According to r²SCAN+U, Am2VO4 (americium vanadium oxide) [I4/mmm, no. 139] has a formation energy of -2.97 eV per atom. According to DFT-r2SCAN, the La-Ag-Sn compound La2AgSn2 [P4/mbm, no. 127] has a resistivity times mean free path along worst axis of 26.4 ×10⁻¹⁶ Ω m².